Calculated properties

* orthorhombic AlAsGa₃P₃ (space group Pmm2): DFT-LDA calculated band gap 1.31 eV
* Ca2PtAu (space group P4/mmm): HISS volume 22.8 Å³ per atom